First-principles data

ordered AlAs₀.₅Sb₀.₅ (Pmm2) | PET-OMAD-S (machine-learned potential) | Debye temperature from elastic constants: 309.6 K